## reaction Rh(EtCp)(cod)* → Rh(cyclo[C(CHCH3)CHCHCHCH])(cod)* + H* on Rh(211) precovered with 7.9 NH per nm², 1.78 nm² cell, cod: 1,5-cyclooctadiene
optB88-vdW//rev-vdW-DF2 results
remark: the same calculation in rev-vdW-DF2 missed its lab check on clean surfaces' barriers
ETS − EIS, with the adsorbed reactant as initial state: 0.84 eV

## the reaction N2O* → NO* + N* on Ir(111) precovered with 2.9 PF3 per nm², 1.03 nm² cell
rev-vdW-DF2 results
remark: this method missed its lab check on clean surfaces' barriers; the barrier may be too high, as the path starts above the reactants' lowest state; the saddle has no imaginary mode on a rigid slab; an earlier saddle may be higher
ETS − EIS, with the adsorbed reactant as initial state: 0.47 eV
activation barrier for the back reaction starting from separately adsorbed products: 1.66 eV
apparent activation barrier, referenced to the gas-phase reactant: -0.17 eV
TS energy shift, covered minus clean surface, gas-referenced: 0.08 eV

## HCOOH* dissociation to CHOH* + O* on C2H5/Ru(10-15) with 5.9 C2H5 species/nm², 1.35 nm² surface supercell
rev-vdW-DF2 results
remark: this method missed its lab check on clean surfaces' barriers; the layer rearranges into a higher form than its reference, and a lower one may exist; the layer has a lower arrangement that the search missed; the search may have missed a lower arrangement of the layer
ETS − EIS, with the adsorbed reactant as initial state: 1.03 eV